We ran r2SCAN meta-GGA on bismuth on the arsenic sublattice at the As-core 30° Shockley partial dislocation in cubic As1 Ga1 (#216) (Burgers vector 1/6⟨112⟩, line along ⟨110⟩, glide plane (111), core structure: glide set, with its core atoms paired along the line, one defect per 16.0 Å of line) (remark: not checked against measurements) and found that its (0/-2) transition level above the bulk valence band maximum for the defect at the dislocation core is 0.60 eV. When As on Se's site at the Se core of the 30° Shockley partial in ZnSe (F-43m) (Burgers vector 1/6⟨112⟩, line along ⟨110⟩, glide plane (111), lowest core structure found, one defect per 16.0 Å of line) is calculated with r2SCAN meta-GGA (remark: not checked against measurements; includes the potential of a charged line, which depends on the cell), the (+1/-1) transition level above the bulk valence band maximum for the defect at the dislocation core is 1.45 eV. When Si-site V at the Si core of the 90° Lomer dislocation in cubic C1 Si1 (#216) (Burgers vector 1/2⟨110⟩, line along ⟨110⟩, glide plane (001), core structure: 5/7 ring, one defect per 12.3 Å of line) is calculated with r2SCAN meta-GGA (remark: not checked against measurements; the crystal between the cell's cores is strongly sheared), the (+1/0) transition level above the bulk valence band maximum for the defect at the dislocation core is 0.68 eV, the (0/-1) transition level above the bulk valence band maximum for the defect at the dislocation core is 1.55 eV and the Fermi level above the bulk VBM at which the defect in the bulk changes between charge states +1 and 0 is 1.07 eV.